Crystal & Symmetry & Functional & Remark & Formation energy [eV per atom] \\
\hline
HgPbTe$_2$ & P3m1 & r2SCAN+rVV10 & - & -0.2 \\
As$_2$KMn$_2$ & I4/mmm & PBE & not the ground state & -0.3 \\